[B3LYP-D3(BJ) saddle energies with OrbMol vibrations in Eyring rates] HF/HCOOH at 250 °C and 3000 Pa (remark: the pressure is the additive's, beside 1,000 Pa of HF): helper's share of the nitride's rate = 0.95, log10 of the nitride's etch rate in nm/min = -1.61, log10 of the selectivity for nitride = 4.06